crystal	symmetry	case	method	remark	result
(1 1 0) Ru$_2$PtNi surface	No. 47	thickness t = 8.7 Å	optB88-vdW	-	specific surface energy 2.28 J m-2
TiNbRu$_4$Al$_2$	No. 123	-	SCAN	doubtful	electronic density of states near the Fermi level (within about 0.4 eV) 0.447 states/eV per atom
HfZrSi$_2$O$_8$	No. 115	$\mathrm{N_{O}}$ (site 1 of 4), 12.5% N doping	r2SCAN	doubtful	max. atomic spin moment m$_s$ 0.579 Bohr magnetons
(1 0 0) LaCuCoGe$_2$ surface	No. 119	thickness t = 8.3 Å	PBEsol	-	electronic density of states near the Fermi level (within about 0.2 eV) 0.742 states/eV per atom; spin polarisation in the vicinity of the Fermi level -12.23 %